First-principles data

crystal, space group, system, method, remark, result
Ga5 Lu3 Ni1, "P-62m, #189", r2SCAN structure, r²SCAN + Boltzmann transport with a constant mean free path, "this method missed its lab check; the mean Hall coefficient's sign depends on the scattering that is assumed; the bands' parts of the mean Hall coefficient nearly cancel, so unequal scattering could change even its sign", "295 K ordinary Hall coeff. (low field, B along a, − for electrons, + for holes) 0.536 ×10⁻¹⁰ m³/C; low-field ordinary RH (295 K, H ∥ c) -5.79 ×10⁻¹⁰ m³/C; ordinary RH at 295 K (low-field limit, directional average, negative if electron-like) -1.57 ×10⁻¹⁰ m³/C"
Ge1 Y1 Zn1, "P63/mmc, #194", r2SCAN structure, LAK + Boltzmann transport with a constant mean free path, the same calculation in r2SCAN missed its lab check; the mean Hall coefficient's sign depends on the scattering that is assumed, "295 K ordinary Hall coeff. (low field, B along a, − for electrons, + for holes) -6.53 ×10⁻¹⁰ m³/C; low-field ordinary RH (295 K, H ∥ c) -3.46 ×10⁻¹⁰ m³/C; ordinary RH at 295 K (low-field limit, directional average, negative if electron-like) -5.51 ×10⁻¹⁰ m³/C"
Al4 W1, "Cm, #8", "r2SCAN structure, axes c < a < b", LAK + Boltzmann transport with a constant relaxation time, the same calculation in r2SCAN missed its lab check on Hall coefficients for a constant mean free path; the mean Hall coefficient's sign depends on the scattering that is assumed; so anisotropic that a polycrystal's value can lie far from the mean, "ordinary RH at 295 K (low-field limit, directional average, negative if electron-like) -5.42 ×10⁻¹⁰ m³/C"
H2 Pd1 Zr2, "I4/mmm, #139", r2SCAN structure, HSE06 + Boltzmann transport with a constant relaxation time, the same calculation in r2SCAN missed its lab check on Hall coefficients for a constant mean free path, "295 K ordinary Hall coeff. (low field, B along a, − for electrons, + for holes) -0.808 ×10⁻¹⁰ m³/C; low-field ordinary RH (295 K, H ∥ c) 0.556 ×10⁻¹⁰ m³/C; ordinary RH at 295 K (low-field limit, directional average, negative if electron-like) -0.353 ×10⁻¹⁰ m³/C"